First-principles data

CsCl-type PdAl, point defect Sb(Pd), on 1 of 16 sublattice sites; MS-PBEl (remark: doubtful: it includes the strain energy of another functional's geometry); substitution energy 3.47 eV
titanium gallium nitride (Ti3Ga2N) (space group P4132, No. 213), point defect C(N), on 1 of 4 sublattice sites; r2SCAN meta-GGA; substitution energy 2.14 eV
rock-salt GaTe (space group Fm-3m, No. 225), point defect B(Te), on 1 of 16 sublattice sites; DFT (PBEsol) (remark: doubtful); substitution energy 2.52 eV
clausthalite (PbSe), point defect Be(Pb), on 1 of 16 sublattice sites; optPBE-vdW; substitution energy 0.44 eV